Crystal  Symmetry  Case  Theory  Result
orthorhombic FeCo2Ni5  Cmmm  -  DFT (PBEsol)  volume 10.5 Å³/atom
orthorhombic TaMoSe4  Pmma  2D slab, number of layers: 4  r²SCAN+D3(BJ)  mean distance to the nearest neighbour 2.549 Å; height between the outermost atoms 22.65 Å; mean spacing of the layers 6.435 Å
NaRuPb2O6  P21/c  -  SevenNet-l3i5 (machine-learned potential)  shear modulus (Hill average) 29.27 GPa; Young's modulus (Hill average) 74.70 GPa; Poisson's ratio (Hill average) 0.276; longitudinal speed of sound in a polycrystal 3.572 km/s; transverse speed of sound in a polycrystal 1.988 km/s; elastic Debye temperature 272.0 K
hexagonal Sc3CuZn3Si2  P-62m  (10-10) slab, 5.5-Å-thick slab  r²SCAN+D3(BJ)  density of states within about 0.2 eV of the Fermi level 0.566 states/eV per atom
orthorhombic TiVO4  Pmma  (110) slab, 6.6-Å-thick slab  hybrid DFT (HSE06)  net magnetic moment 0.17 μB/atom
Sc2Zn3Si  Fmmm  neutral Zn vacancy (site 1 of 2), 36-atom cell, from the pure elements  DFT (PBEsol)  formation energy 1.47 eV
monoclinic IrPTe  P2_1/c  -  SevenNet-l3i5 (machine-learned potential)  shear modulus (Hill average) 46.47 GPa; Young's modulus (Hill average) 125.2 GPa; Poisson's ratio (Hill average) 0.347; longitudinal speed of sound in a polycrystal 4.482 km/s; transverse speed of sound in a polycrystal 2.169 km/s; elastic Debye temperature 268.9 K
trigonal GaAl2N2P  P3m1  (11-20) slab, 6.7-Å-thick slab  DFT (r2SCAN)  surface energy 0.83 J/m2